{"formula": "Ag2SbPS6", "sg": "No. 8", "xc": "MS2", "remark": "doubtful: it includes the strain energy of another functional's geometry", "alloy formation enthalpy from the C2/m parent compounds AgPS3 and AgSbS3 [meV/atom]": 10.22}